When a neutral S vacancy (V$_{\mathrm{S}}$) (site 3 of 5) in Pb$_{10}$S$_{9}$Se (C2/m) (40-atom cell, from the pure elements) is calculated with BEEF-vdW (remark: doubtful: it includes the strain energy of another functional's geometry), the formation energy is 2.21 eV.
When a neutral In vacancy (V$_{\mathrm{In}}$) (site 1 of 3) in a sheet of GaIn$_{7}$Se$_{8}$ (32-atom cell, from the pure elements) is calculated with PBEsol, the formation energy is 2.75 eV.